- strontium rhodium phosphide (Sr2Rh7P6) (P-421m): DFT (r2SCAN) (remark: metallic, and in good metals electrons carry most of the heat) bulk over shear modulus 2.29, longitudinal sound speed 5.62 km/s, transverse sound speed 2.95 km/s, mean sound speed 3.30 km/s, Debye temperature 383 K, minimum lattice thermal conductivity 0.97 W/(m K)
- Sr2PtZn2 intermetallic (C2/m): DFT (r2SCAN) volume 26.5 Å³/atom
- ScTi3Sb2 (I4mm), 121Sb Mössbauer spectrum: DFT (r2SCAN) mean isomer shift against InSb 2.22 mm/s
- CaAg4 intermetallic (I4/m): DFT (r2SCAN) (remark: metallic, and in good metals electrons carry most of the heat) bulk over shear modulus 3.63, longitudinal sound speed 3.31 km/s, transverse sound speed 1.49 km/s, mean sound speed 1.68 km/s, Debye temperature 185 K, minimum lattice thermal conductivity 0.48 W/(m K)
- RbReO2F4 (P-421m): r²SCAN+rVV10 mean Bader charge (Rb) 0.94 e, mean Bader charge (Re) 3.24 e, mean Bader charge (O) -0.72 e, mean Bader charge (F) -0.68 e
- Sc2TeSe (P-6m2): DFT (r2SCAN) mean Bader charge (Sc) 1.50 e, mean Bader charge (Te) -1.46 e, mean Bader charge (Se) -1.54 e
- DyErGeCl2 (P3m1): r²SCAN+rVV10 volume 25.6 Å³/atom
- lanthanum platinum sulfide (La6PtS5) (C2/m): r²SCAN+rVV10 permittivity at 633 nm (ε1) -3.1, permittivity at 633 nm (ε2) 3.7
- Ca2RuCu3Ga4 (P-4m2): DFT (r2SCAN) mean Bader basin volume (Ca) 13.6 Å³, mean Bader basin volume (Ru) 21.5 Å³, mean Bader basin volume (Cu) 17.4 Å³, mean Bader basin volume (Ga) 18.2 Å³
- AcGeIrO6 (P-31c), recoil-free γ-ray resonance absorption by iridium-193: DFT (r2SCAN) isomer shift against Ir metal (Ir) -0.06 mm/s
- beta-MoNi4: DFT (r2SCAN) states at the Fermi level 1.06 per eV per atom
- Na2CoGeO4 (Pmn21): r²SCAN+U electron mass (along a) 0.41 m_e, electron mass (along b) 0.43 m_e, electron mass (along c) 0.44 m_e
- Li2CdSiS4 (Pmn21): DFT (r2SCAN) hole mass (along a) 0.74 m_e, hole mass (along c) 3.4 m_e, hole mass (along b) 7.9 m_e
- Rb2ReCl4F2 (C2/m): r²SCAN+rVV10 electron density of states mass 21 m_e, effective density of conduction states at 300 K 2.4e+21 per cm³, distance to the next conduction band of its spin 0.52 eV, hole mass 7.2 m_e, hole density of states mass 11 m_e, effective density of valence states at 300 K 8.6e+20 per cm³
- calcium rhodium platinum silicide (Ca2Rh3PtSi4) (P-4m2): DFT (r2SCAN) electrons per atom (filled shells, Rh 4d) 8.5, band centre from the Fermi level (filled shells, Rh 4d) -3.25 eV, electrons per atom (filled shells, Pt 5d) 9.0, band centre from the Fermi level (filled shells, Pt 5d) -4.64 eV, electrons per atom (filled shells, Si 3p) 2.9, band centre from the Fermi level (filled shells, Si 3p) -3.88 eV
- lithium scandium neptunium oxide (Li2ScNpO6) (R3): DFT (r2SCAN) hole mass (in the ab plane) 2.5 m_e, hole mass (along c) 2.4 m_e